DFT results

r2SCAN ΔSCF on r2SCAN+rVV10 geometries run on OH-terminated α-cristobalite SiO2(101) bearing 4.9 single Si–OH groups per square nanometer, C atom (in a molecule with no bond to the surface; bonded to 2 O and C) of intact adsorbed EtCOOH, adsorption density 0.61 nm⁻² (remark: not checked against measurements) finished: core-level C 1s binding-energy shift (relative to C bonded to 2 O and C in gaseous EtCOOH) = -0.09 eV, initial-state part of the C 1s shift (relative to C bonded to 2 O and C in gaseous EtCOOH) = 0.84 eV, final-state (screening) part of the C 1s shift (relative to C bonded to 2 O and C in gaseous EtCOOH) = -0.93 eV